We ran HSE06 on Cr on Mg's site in CaAl2Si2-type BaMg2As2 (P-3m1) and found that its transition level above valence band (+1/0) is 0.33 eV, its transition level below conduction band (+1/0) is 1.34 eV, its transition level above valence band (0/-1) is 1.08 eV and its transition level below conduction band (0/-1) is 0.59 eV.

When a S-on-O substitution in Pb$_4$O(BO$_3$)(PO$_4$) (P2$_1$/c, no. 14) (crystallographic site 4e, x/a = 0.21, y/b = 0.72, z/c = 0.16) is calculated with HSE06, the transition level above valence band (+4/+2) is 0.74 eV, the transition level below conduction band (+4/+2) is 3.17 eV, the transition level above valence band (+2/0) is 0.93 eV and the transition level below conduction band (+2/0) is 2.98 eV.

We ran r2SCAN with HSE06 band edges on a Lu self-interstitial in strontium lutetium oxide (Pnma, no. 62) (remark: further charges may be stable) and found that its transition level above valence band (+3/+1) is 4.41 eV, its transition level below conduction band (+3/+1) is 0.90 eV, its transition level above valence band (+1/0) is 4.54 eV and its transition level below conduction band (+1/0) is 0.76 eV.

We ran r2SCAN+rVV10 with HSE06 band edges on Co in an interstitial position in tungstenite (tungsten disulfide) (P6$_3$/mmc, no. 194) and found that its transition level above valence band (+1/0) is 0.58 eV, its transition level below conduction band (+1/0) is 0.99 eV, its transition level above valence band (0/-1) is 0.89 eV and its transition level below conduction band (0/-1) is 0.69 eV.

We ran r2SCAN with HSE06 band edges on a La-on-Ba substitution in monoclinic barium orthotitanate (crystallographic site 4e, x/a = 0.03, y/b = -0.0, z/c = 0.3) and found that its transition level above valence band (+1/0) is 4.57 eV and its transition level below conduction band (+1/0) is 1.17 eV.

We ran DD-RSH-CAM on a Te vacancy in rocksalt barium telluride (Fm-3m, no. 225) (remark: further charges may be stable) and found that its transition level above valence band (+2/+1) is 1.58 eV, its transition level below conduction band (+2/+1) is 1.17 eV, its transition level above valence band (+1/0) is 2.56 eV and its transition level below conduction band (+1/0) is 0.20 eV.

When a Mg vacancy in CuMg$_2$GaS$_4$ (I-42m, no. 121) is calculated with r2SCAN with HSE06 band edges (remark: further charges may be stable), the transition level above valence band (-1/-2) is 1.54 eV and the transition level below conduction band (-1/-2) is 1.41 eV.

When a complex of a Sc-on-Mg substitution and a Sc-on-Mg substitution in magnesium oxide is calculated with PBE0, the transition level above valence band (+2/+1) is 5.51 eV and the transition level above valence band (+1/0) is 6.45 eV.

When a complex of a P-on-Si substitution and a P-on-Si substitution in hafnium silicate (I4$_1$/amd, no. 141) is calculated with r2SCAN (remark: some electrons of P_Si–P_Si(-4) may be the host's own; P_Si–P_Si(-4) may not be converged; some electrons of P_Si–P_Si(-6) may be the host's own; P_Si–P_Si(-6) may not be converged; the host may rearrange around P_Si–P_Si(-6)), the transition level above valence band (-4/-6) is 5.91 eV.

When a S vacancy in KCuS (Pnma, no. 62) is calculated with HSE06 (remark: further charges may be stable), the transition level above valence band (+1/0) is 0.49 eV and the transition level below conduction band (+1/0) is 2.45 eV.

We ran DD-RSH-CAM on S vacancy in CaIn2S4 (Cccm) (site 8k at 0.25 0.25 0.18) (remark: further charges may be stable) and found that its transition level above valence band (+2/0) is 1.73 eV, its transition level below conduction band (+2/0) is 1.87 eV, its transition level above valence band (0/-2) is 2.89 eV and its transition level below conduction band (0/-2) is 0.70 eV.

When a Si-on-O substitution in bixbyite scandium oxide is calculated with r2SCAN with HSE06 band edges (remark: further charges may be stable), the transition level above valence band (+4/+3) is 3.53 eV, the transition level below conduction band (+4/+3) is 2.16 eV, the transition level above valence band (+3/0) is 3.66 eV, the transition level below conduction band (+3/0) is 2.03 eV, the transition level above valence band (0/-1) is 4.65 eV and the transition level below conduction band (0/-1) is 1.05 eV.

When a La-on-Ba substitution in BaV$_2$TeO$_8$ (P2$_1$/c, no. 14) is calculated with HSE06, the transition level above valence band (+1/0) is 2.22 eV and the transition level below conduction band (+1/0) is 1.66 eV.

We ran r2SCAN+rVV10 with HSE06 band edges on Al on Zr's site in ZrSnF6 (P2/c) (remark: further charges may be stable) and found that its transition level above valence band (0/-1) is 1.56 eV and its transition level below conduction band (0/-1) is 3.47 eV.

We ran HSE06 on a N-on-O substitution in CaAl$_2$SiO$_6$ (Cc, no. 9) (crystallographic site 4a located at 0.4, 0.09, 0.63) (remark: further charges may be stable) and found that its transition level above valence band (+2/+1) is 0.88 eV, its transition level below conduction band (+2/+1) is 5.76 eV, its transition level above valence band (+1/-1) is 2.06 eV and its transition level below conduction band (+1/-1) is 4.58 eV.

When H in an interstitial position in AgCuInGaTe$_4$ (I-4, no. 82) is calculated with r2SCAN+rVV10 with HSE06 band edges, the transition level above valence band (+1/-1) is 0.57 eV and the transition level below conduction band (+1/-1) is 0.53 eV.